Calculated properties

Within r2SCAN+rVV10, monolayer NbOCl2 (NbOI2 type) (at -2% strain along the halogen-bridged axis with the other axis held, relaxed from a polar start) (remark: not checked against measurements) is found to have a minimum Nb–O distance for 6-fold coordinated Nb of 1.82 Å, a longest Nb-O distance for 6-coordinate Nb of 2.05 Å, a minimum Nb–Cl distance for 6-fold coordinated Nb of 2.44 Å and a longest Nb-Cl distance for 6-coordinate Nb of 2.51 Å.